Simulation summary

At the transition-state theory on ωB97M(2)//PBE0-D3(BJ) level, the gas-phase reaction PF3 + NH3 → PF2(NH2) + HF (remark: not checked against measurements; the barrier from the reactants' complex may be much higher) shows a log10 of the rate per molecule in s⁻¹ under 100 Pa of the co-reactant (200 °C) of -10.1, a log10 of the rate per molecule in s⁻¹ under 100 Pa of the co-reactant (300 °C) of -7.8 and a log10 of the rate per molecule in s⁻¹ under 100 Pa of the co-reactant (400 °C) of -6.2. At the transition-state theory on CCSD(T)//PBE0-D3(BJ) level, the gas-phase reaction CoF2 + H2 → CoHF + HF (remark: not checked against measurements; the saddle lies below the separated products; the program warned about an electronic state; oxidative addition wasn't searched) shows a log10 of the rate per molecule in s⁻¹ under 100 Pa of the co-reactant (200 °C) of -3.0, a log10 of the rate per molecule in s⁻¹ under 100 Pa of the co-reactant (300 °C) of -1.6 and a log10 of the rate per molecule in s⁻¹ under 100 Pa of the co-reactant (400 °C) of -0.6. At the transition-state theory on ωB97M-V//PBE0-D3(BJ) level, the gas-phase reaction AsF3 + NH3 → AsF2(NH2) + HF (remark: not checked against measurements; the barrier from the reactants' complex may be much higher) shows a log10 of the rate per molecule in s⁻¹ under 100 Pa of the co-reactant (200 °C) of -3.6, a log10 of the rate per molecule in s⁻¹ under 100 Pa of the co-reactant (300 °C) of -2.5 and a log10 of the rate per molecule in s⁻¹ under 100 Pa of the co-reactant (400 °C) of -1.7. At the transition-state theory on ωB97M(2)//PBE0-D3(BJ) level, the gas-phase reaction Ca(Me-amd)2 + H2O → Ca(OH)(Me-amd) + HMe-amd (Me-amd: N,N'-dimethylacetamidinato) (remark: not checked against measurements; the saddle lies below the separated products; the reactants first form a complex; the barrier from the reactants' complex may be much higher) shows a log10 of the rate per molecule in s⁻¹ under 100 Pa of the co-reactant (200 °C) of 4.8, a log10 of the rate per molecule in s⁻¹ under 100 Pa of the co-reactant (300 °C) of 5.5 and a log10 of the rate per molecule in s⁻¹ under 100 Pa of the co-reactant (400 °C) of 6.1.